Simulation summary

compound, symmetry, system, method, remark, result
reaction IrCl3* → IrCl2* + Cl* on Si-terminated IrSi(011) (axes b < a < c) precovered with 19.1 Ir per nm², -, cell cross-section 1.57 nm^2, harmonic transition-state theory on optB88-vdW//rev-vdW-DF2, "the same calculation in rev-vdW-DF2 missed its lab check on clean surfaces' barriers; the surface itself rearranges; may be too fast, as any rise to the separated fragments isn't counted", log10 of the reaction probability per gas-surface collision at 300 °C 0.0
tetragonal BaTiO3(001) thin film (space group P4mm) with platinum (001) top and bottom electrodes shorted together, -, "17 cation planes thick, ending in TiO2, fcc Pt strained to fit the film, abrupt single-domain model, with Nb in place of all the outermost cations at its top interface, polarized toward the top interface, reached by spontaneous reversal from the opposite polarity", PBEsol with a finer k-mesh on r2SCAN+rVV10 geometries, the same calculation in HSE06 missed its lab check, Schottky barrier for electrons ΦBn (P away from the contact) 0.30 eV; n-type Schottky barrier with polarisation pointing towards the interface 0.51 eV; hole Schottky barrier height with polarization pointing away from the interface 1.53 eV; hole injection barrier at the electrode to which the polarization points 1.32 eV
"Mg-Ge co-doped h-BN-like GaN (16.7% Mg, 16.7% Ge of cation sites), constrained to be planar", -, "σ = 0, single SQS configuration, Ga32Mg8Ge8N48", r2SCAN+rVV10, not checked against measurements, energy relative to the wurtzite phase 407.7 meV per formula unit
theta-aluminum oxide, C2/m, "interstitial H, defect charge -1, Cs point symmetry", HSE06 at r2SCAN's lattice, -, mean H–Al distance (defect H to 2 Al neighbours) 1.619 Å
ordered Ga0.5Al0.5Sb, P-4m2, "P on the Ga site, ordered alloy", DFT-HSE06, -, photoluminescence linewidth at room temperature for recombination of a valence-band hole with the defect in charge state 0 0.17 eV
"perovskite CaTiO3:Ba,Zr (6 Ba_Ca + 6 Zr_Ti per 8 f.u.)", -, "one SQS realization, zero-stress geometry, s.g. P1, a ≤ b ≤ c in pseudocubic notation", DFT-PBEsol, not checked against measurements; the perovskite cell's tilts and polarity may come from its cation order, maximum lattice angle deviation from 90° 0.2 deg
"adsorbed OH on Rh(111) bearing 1.3 preadsorbed 1,1,1,5,5,5-hexafluoroacetylacetonate (hfac) groups per nm²", -, "1.57 nm² cell, hfac: hexafluoroacetylacetonate", rev-vdW-DF2, -, adsorbate net charge from Bader charge analysis -0.37 e; ΔΦ_ads -0.01 eV; maximum harmonic vibrational wavenumber of the adsorbate 3404 cm⁻¹
SiO2 on Si(110), -, Si atom (bonded to 3 O at 1.60 to 1.62 Å and 1 Si at 2.34 Å; bonded to the added O; 1.4 Å into the amorphous SiO2 from the interface) at a Si dangling bond (backed by two O and one Si) with added O (charge -1; 1.8 Å into the amorphous SiO2 from the interface) in a stack, PBEsol ΔSCF on HSE06 geometries, atoms' shifts narrowly missed their lab check; one small model of the interface; the frozen core made Si's shifts 12% too large in test molecules; includes this model's interface dipole, "Si 2p core-level binding-energy shift ΔEB from the average peak position inside the pristine silicon 2.07 eV; Si 2p core-level shift in the initial-state approximation, relative to the average for atoms inside the silicon in the absence of the defect 0.74 eV; final-state component of the Si 2p CLS (vs. defect-free Si interior average) 1.33 eV"
SiH3CH3 on Ni-terminated δ-Ni2Si(100) (b < a < c setting) with 7.6 CH3 nm⁻² preadsorbed, -, cell cross-section 1.05 nm^2, rev-vdW-DF2, -, adsorbate C–H bond length 1.10 Å; adsorbate C–Si bond length 1.88 Å; length of the longest Si-H bond within the adsorbed species 1.50 Å
an isolated pair of neutral Hf and Hg atoms, -, "lowest electronic state found, classical scattering by the repulsive part of the potential, by centre-of-mass energy", scalar-relativistic MP2, not checked against measurements, σm at 100 eV 5.62 Å²; σm at 300 eV 3.69 Å²
gas-phase protolysis WH2Cp2 + CH3C(O)OH → WH(CH3C(O)O)Cp2 + H2, -, -, r2SCAN-D4//ωB97X-D3(BJ), the same calculation in ωB97M-V missed its lab check on activation energies, "enthalpy of activation at 298 K (singlet pathway, from separated reactants) 146.3 kJ mol⁻¹"
dimolybdenum carbide (Mo2C), Pbcn, interstitial Zn, DFT-r2SCAN, not checked against measurements, heat of solution of Zn from bulk zinc 4.36 eV
OH-functionalized 4H-SiC(0001) with one group per top-layer Si atom, -, "band of the Si-O stretch of OH bonded to Si (mixed with the rock of CH3 bonded to Si; 2 modes per cell) at the reacting site after the step O-H* + SiMe3(NMe2) → O-SiMe3* + HNMe2, supercell cross-section 1.0 nm²", rev-vdW-DF2, an idealized termination; the product may have lower forms, mean internuclear distance r of the bonds taking part in the stretch 1.665 Å
gaseous ZrCl3F, -, -, ωB97X-D3(BJ), -, electric dipole moment 0.04 D
gas-phase dissociative electron attachment e⁻ + V(NtBu)I3 → V(NtBu)I2 + I⁻, -, -, B2GP-PLYP-D3(BJ)//ωB97X-D3(BJ), not checked against measurements; the double hybrid and the other functionals disagree; spin-contaminated, thermodynamic threshold (T = 0 K) 1.01 eV
dissociation of adsorbed HI into adsorbed H and I on Ru(0001) with 5.9 preadsorbed C2H5 per nm², -, cell cross-section 1.02 nm^2, harmonic transition-state theory on RPBE//rev-vdW-DF2, "the barrier may be too low, as DFT didn't follow the whole path", "log10 k_fwd (s⁻¹) at 200 °C 6.5; log10 k_fwd (s⁻¹) at 300 °C 7.4; log10 k_fwd (s⁻¹) at 400 °C 8.0; log10 of the reverse rate constant in s⁻¹ at 300 °C, per site at unit coverages -4.6; decadic logarithm of the reactive sticking coefficient at 300 °C in the absence of blocking by the layer -8.4"